First-principles data

Task: estimate the r²SCAN+rVV10 result for one N₂ molecule on free-standing 1L 1H-MoS₂ with a closest-spaced pair of S vacancies, one in the upper and one in the lower face (TS geometry for crossing the membrane) (remark: the gas bonds to the opening on its way, and may stay there; the molecule can also react with the sheet).
Answer: pore dilation (average lateral displacement of the closest sheet atoms away from the guest species) 0.03 Å, maximum atomic displacement in the sheet 0.24 Å, E_def(sheet) 0.34 eV and net magnetic moment 0.00 μB

Task: estimate the r²SCAN+rVV10 result for one CH4 molecule on free-standing pristine hexagonal bilayer SiO2 (in its well within the opening).
Answer: rim widening, average in-plane displacement of the nearest Si atoms away from the permeant 0.02 Å

Task: estimate the r²SCAN+rVV10 result for one Cl₂ molecule on monolayer h-BN (free-standing) with a bicyclic 10-atom pore, one H on each of its 8 edge atoms (the relaxed defect's two sides differ, and one is called the upper, in its well within the opening) (remark: the molecule can also react with the sheet).
Answer: pore dilation (average lateral displacement of the closest sheet atoms away from the guest species) 0.12 Å

Task: estimate the r²SCAN+rVV10 result for one Kr atom on a free-standing h-BN sheet one atomic layer thick with a hole made by removing two fused six-membered rings, its 8 edge atoms each bearing a single H (TS geometry for translocation, relaxed defect not the same on both sides, one termed the upper side).
Answer: rim widening, average in-plane displacement of the nearest H atoms away from the permeant 0.16 Å

Task: estimate the r²SCAN+rVV10 result for one He atom on free-standing monolayer h-BN with a triangular nine-atom hole (six B and three N) whose 9 rim atoms each carry one H (at the transition state for passing through).
Answer: rim widening, average in-plane displacement of the nearest H atoms away from the permeant 0.02 Å